Simulation summary

1. CoMn<sub>2</sub>S<sub>3</sub>O<sub>3</sub> in Cm, No. 8: HSE12s largest on-site spin moment 3.233 μ_B
2. CdTlSb, (010) thin film, about 10 Å thick: HISS+SOC calculated minimum direct band gap 0.748 eV
3. Na<sub>2</sub>KP in Pmmn, No. 59, (100)-oriented surface, 4.9 Å film: DFT-HSE06 calculated energy gap 0.67 eV
4. Ti<sub>3</sub>Sr<sub>2</sub>BaO<sub>9</sub> in P-3m1, No. 164, Nb substituting for Ti (site 1 of 2), 1 in 6: DFT-PBEsol calculated max. energy gap near E<sub>F</sub> 1.991 eV, calculated energy separation between the highest filled and lowest empty states 0.000 eV
5. Mo<sub>3</sub>W<sub>2</sub>Nb in Cmmm, No. 65, (010)-oriented surface, 14.2 Å film: HISS D(E) averaged from about 0.2 eV below to about 0.2 eV above E<sub>F</sub> 0.746 states/eV per atom
6. In<sub>2</sub>Ti<sub>3</sub> in R-3m, No. 166, (10-11)-oriented surface, 7.8 Å film: MACE-MPA-0 (machine-learned potential) E<sub>surf</sub> 1.26 J m⁻²
7. Sc<sub>3</sub>SiSe in P2<sub>1</sub>/m, No. 11, (001)-oriented surface, 15.1 Å film: DFT-HSE06 (remark: doubtful: it includes the strain energy of another functional's geometry) E<sub>surf</sub> 0.82 J m⁻²
8. Au9CuAg2 in Cmmm: PET-OMat-S (machine-learned potential) heat of formation -0.02 eV/atom
9. PtRu in P-6m2, No. 187, (11-20)-oriented surface, 8.2 Å film: WC vacuum work function 5.12 eV
10. In<sub>2</sub>Rh in I4/mcm, No. 140: MACE-MPA-0 (machine-learned potential) (remark: without LO-TO splitting) highest optical phonon frequency at Γ 190 cm^-1
11. fluorite-type Sn<sub>2</sub>Pt, (311)-oriented surface, 7.8 Å film: DFT-r2SCAN vacuum work function 4.58 eV
12. Pt2CuAl3 in P-4m2: v2-sregTM D(E) averaged from about 0.4 eV below to about 0.4 eV above E<sub>F</sub> 0.390 states/eV per atom
13. Pb<sub>2</sub>SrTe<sub>3</sub> in P-3m1, No. 164, (11-20)-oriented surface, 11.5 Å film: SOGGA ionization potential (IP) 4.29 eV
14. KHO in P2<sub>1</sub>/c, No. 14, (010)-oriented surface, 7.9 Å film: HSEsol (remark: doubtful: it includes the strain energy of another functional's geometry) E<sub>surf</sub> 0.39 J m⁻²
15. anti-NiAs-type niobium nitride, H substituting for N, 1 in 18: DFT-HSE06 ΔE<sub>sub</sub> 3.24 eV
16. Ga<sub>2</sub>PtCa in Cmcm, No. 63, (001)-oriented surface, 10.4 Å film: DFT-HSE06 (remark: doubtful: it includes the strain energy of another functional's geometry) E<sub>surf</sub> 1.12 J m⁻²
17. InAlS2 in Ima2: DFT-HSE06 a 6.863 Å, b lattice parameter 9.179 Å, unit-cell parameter c 6.129 Å, theoretical density 3.542 g/cm3, mean nearest-neighbour distance 2.399 Å, smallest interatomic separation 2.225 Å
18. Ti6AlCdP in P-62c: PET-OMat-S (machine-learned potential) v<sub>t</sub> (polycrystal) 2.918 km/s, θ<sub>D</sub>^el 379.1 K
19. PtAgCu2 in P4/mmm, (110) surface, 7.9 Å film: DFT-HSE06 (remark: doubtful) vacuum work function 4.63 eV
20. VZnScO<sub>4</sub> in Imma, No. 74: DFT-r2SCAN (remark: doubtful: the cell's symmetry or starting geometry may have kept it from a lower structure) D(E) averaged from about 0.4 eV below to about 0.4 eV above E<sub>F</sub> 0.251 states/eV per atom
21. Rh3Ni4, (001) film, about 12 Å thick ({100} on the underlying cubic axes), with Ir for the outermost Rh: DFT-PBEsol (remark: doubtful) magnetic moment 0.34 μ_B/atom
22. SnW<sub>2</sub>Te<sub>2</sub>S<sub>2</sub>Se<sub>2</sub>, nanosheet: DFT (LDA) vacuum work function 5.13 eV
23. Sc3Hf3MnTeSe in P-6: HSEsol (remark: doubtful: it includes the strain energy of another functional's geometry) mixing energy relative to Sc<sub>3</sub>Hf<sub>3</sub>MnTe<sub>2</sub> and Sc<sub>3</sub>Hf<sub>3</sub>MnSe<sub>2</sub> in the P-62m structure -30.03 meV per atom
24. ordered Ba<sub>0.5</sub>Ca<sub>0.5</sub>N<sub>2</sub> in C2, No. 5, C substituting for N (site 2 of 2), 1 in 16: DFT-r2SCAN a 6.704 Å, b lattice parameter 4.189 Å, unit-cell parameter c 6.957 Å, mean distance between the dopant and the closest atom 1.191 Å, change in cell volume per atom 1.834 %
25. Ba2ZnIn in Fm-3m, (110) surface, 8.7 Å film: DFT-r2SCAN mean nearest-neighbour distance 3.504 Å, slab thickness d between the centres of the outermost atoms 5.864 Å, smallest interatomic separation 3.356 Å
26. NbAlCN in P3m1, No. 156, Mo substituting for Nb (next to 1 C and 4 N), 1 in 12: DFT (LDA) D(E) averaged from about 0.4 eV below to about 0.4 eV above E<sub>F</sub> 0.172 states/eV per atom
27. Nb<sub>2</sub>AlLuO<sub>8</sub> in P1, No. 1: DD-PBE0 calculated max. energy gap near E<sub>F</sub> 5.681 eV, calculated energy separation between the highest filled and lowest empty states 5.681 eV
28. Pt<sub>4</sub>SSe<sub>4</sub>Te<sub>3</sub> in Pm, No. 6, nanosheet, 2 layers: HISS calculated energy gap 0.00 eV
29. CoCrS2Br2 in P21/m, sheet, 1 layer: r2SCAN+rVV10 mean nearest-neighbour distance 2.338 Å, thickness excluding van der Waals radii 5.777 Å, a 3.436 Å, b lattice parameter 9.159 Å
30. Mn<sub>3</sub>Nb<sub>2</sub>Ti in P4/mmm, No. 123, (110)-oriented surface, 8.5 Å film: mBEEF (remark: doubtful) magnetic moment 0.50 μ_B/atom
31. Al<sub>4</sub>PtCo<sub>2</sub>Ru, (11-20) thin film, about 8 Å thick ({110} on the underlying cubic axes): DFT-PBEsol a 7.158 Å, b lattice parameter 7.168 Å, mean nearest-neighbour distance 2.471 Å, thickness excluding van der Waals radii 6.452 Å
32. Rb2PdH4 in I4/mmm: DFT-HSE06 a 6.144 Å, unit-cell parameter c 8.060 Å, theoretical density 3.071 g/cm3, mean nearest-neighbour distance 2.037 Å, smallest interatomic separation 1.648 Å